First-principles data

Task: estimate the HSE06@PBE result for the (111) surface of CaF2 (Fm-3m) (9.2 Å film).
Answer: CBM depth below vacuum 0.99 eV

Task: estimate the LDA result for the (110) surface of Ti2Ag (I4/mmm) (8.1 Å film).
Answer: surface energy per unit area 2.17 J m-2

Q: What does PBE give for S_{Hf}^0 in a sheet of HfS2 (36-atom supercell) (remark: doubtful)?
A: The IP is 6.39 eV.

Q: What does revPBE give for the (100) facet of ZrO2 (P42/nmc) (7.2 Å thick) (remark: doubtful: it includes the strain energy of another functional's geometry)?
A: The surface energy per unit area is 0.69 J m-2.
Measurements on ZrO2 (tetragonal, P42/nmc) find a mean surface energy of 0.9 J/m² (powder, nanostructure, surface enthalpy, nanocrystalline, area from XRD crystallite size, oxide melt solution calorimetry).

Q: What does PBE give for InScAl2O6 (R3) (remark: doubtful: it includes the strain energy of another functional's geometry)?
A: The heat of formation is -2.69 eV atom⁻¹.

Q: What does PBEsol give for Mg3ZnSO3 (Amm2)?
A: The maximum phonon frequency at Γ (simulation cell) is 470.2 cm⁻¹.

Q: What does PBE give for the (010) facet of HfTiO4 (P21/m) (5.5 Å thick)?
A: The avg. NN distance r_NN is 1.869 Å, the film thickness measured between the outermost atomic centers is 4.810 Å and the shortest interatomic distance is 1.791 Å.

Task: estimate the PBEsol result for the (110) facet of AlScGaN3 (I4mm) (6.5 Å thick).
Answer: CBM depth below vacuum 2.69 eV